Simulation summary

With r²SCAN+rVV10, we obtain for ZnInGaTe2Se2 in C2 a distance to the next valence band of 0.16 eV. With r²SCAN+rVV10, we obtain for Rb3SrCd2Cl9 in P-3m1, no. 164 a distance to the next valence band of 0.00 eV. Calculations on AgTeF5 in C2/c, no. 15 with r2SCAN yield a distance to the next valence band of 0.50 eV. With r²SCAN+rVV10, we obtain for Rb2MgBr4 in I4/mmm a distance to the next valence band of 0.01 eV. With r²SCAN+rVV10, we obtain for RbGe3P3 in Pmc2_1, no. 26 a distance to the next valence band of 0.00 eV. With r2SCAN, we obtain for RbTlF4 in Pbcm a distance to the next valence band of 0.00 eV. With r2SCAN, we obtain for Ba6O5Se in C2/m, no. 12 a distance to the next valence band of 0.03 eV. Calculations on Ta2Ru3Ge2 in R3m, no. 160 with r2SCAN yield a distance to the next valence band of 0.00 eV. Calculations on K3Mo2O6F3 in P6_3/mmc, no. 194 with r2SCAN yield a distance to the next valence band of 0.00 eV. With r²SCAN+rVV10, we obtain for Cs4Al2S5 in P-1, no. 2 a distance to the next valence band of 0.00 eV. With r2SCAN, we obtain for ordered Ga0.5Al1.5O3 in R-3, no. 148 a distance to the next valence band of 0.00 eV. With r²SCAN+rVV10, we obtain for C10H12ClN3O in P-1, no. 2 a distance to the next valence band of 0.00 eV. Calculations on AgSbOS in Pbcm, no. 57 with r2SCAN yield a distance to the next valence band of 0.00 eV. With r2SCAN, we obtain for RbPdF5 in Imma a distance to the next valence band of 0.19 eV. With r2SCAN, we obtain for ErAc2ScO6 in P2_1/c, no. 14 a distance to the next valence band of 0.00 eV. With r²SCAN+rVV10, we obtain for YAg3Te3 in R-3, no. 148 a distance to the next valence band of 0.00 eV.